| Formula | Space group | Case | Functional | Remark | Result |
|---|---|---|---|---|---|
| wurtzite gallium(III) nitride | P63mc | complex of a F-for-N substitution and a Mn-for-Ga substitution, total magnetization (μB): 4 for q = 0, 5 for q = -1 | HSE06 | one charge is never the lowest (negative U); may be a broken-symmetry spin state; it has rearranged away from the named sites; from an extrapolated curve; such barriers missed their lab check, and real ones can be far lower | Marcus capture barrier (electron capture at charge 0) 0.15 eV; Marcus capture barrier (hole capture at charge -1) 0.72 eV |
| silicon-I | - | complex of substitutional Sb and a native Si interstitial, total magnetization (μB): 0 for q = +3, 1 for q = +2, metastable minimum for q = +2 | HSE06 | the pair isn't bound at some charges; the carrier changes its orbital on the way; such barriers missed their lab check, and real ones can be far lower | Marcus capture barrier (electron capture at charge +3) 0.32 eV; classical capture barrier from the configuration-coordinate curves (hole capture at charge +2) 0.00 eV; Marcus capture barrier (hole capture at charge +2) 0.00 eV |
| h-BN | P63/mmc | Mg on B's site, net spin 1 μB at charge 0 and 0 μB at charge -1 | DD-r2SCAN | it has rearranged away from the named sites; such barriers missed their lab check, and real ones can be far lower | Marcus capture barrier (hole capture at charge -1) 0.97 eV |
| monoclinic HfO2 | P21/c | In on Hf's site next to interstitial H, net spin 1 μB at charge -1 and 0 μB at charge -2, in a metastable form at charge -1 | HSE06 | one charge is never the lowest (negative U); the pair isn't bound at some charges; such barriers missed their lab check, and real ones can be far lower | Marcus capture barrier (electron capture at charge -1) 0.10 eV |
| zinc-blende gallium(III) arsenide | F-43m | complex of a Zn-for-Ga substitution and an As vacancy defect, total magnetization (μB): 0 for q = +2, 1 for q = +1 | HSE06 | one charge is never the lowest (negative U); other motions may carry the capture; such barriers missed their lab check, and real ones can be far lower | Marcus capture barrier (electron capture at charge +2) 0.07 eV |
| beta-Si3N4 | P63/m | Mg on Si's site next to Si on N's site, on the N site with 3 Si neighbours at a mean 1.73 Å, net spin 1 μB at charge +2 and 0 μB at charge +1, in a metastable form at charge +2 | r2SCAN | such barriers missed their lab check, and real ones can be far lower | Marcus capture barrier (electron capture at charge +2) 1.92 eV; classical capture barrier from the configuration-coordinate curves (hole capture at charge +1) 0.00 eV; Marcus capture barrier (hole capture at charge +1) 0.01 eV |
| baddeleyite (zirconium oxide) | - | Mn-for-Zr substitution, total magnetization (μB): 3 for q = 0, 4 for q = -1 | DD-r2SCAN | such barriers missed their lab check, and real ones can be far lower | Marcus capture barrier (electron capture at charge 0) 1.17 eV |
| 4H-silicon carbide | - | complex of a Mg-for-Si substitution and a Mg-for-Si substitution, h and k Si sites, moment 3 μB for q = -1 and 2 μB for q = -2, metastable structure for q = -2 | DD-r2SCAN | the spin is unsure; the pair isn't bound at some charges; the carrier changes its orbital on the way; such barriers missed their lab check, and real ones can be far lower | Marcus capture barrier (electron capture at charge -1) 2.14 eV; Marcus capture barrier (hole capture at charge -2) 0.46 eV |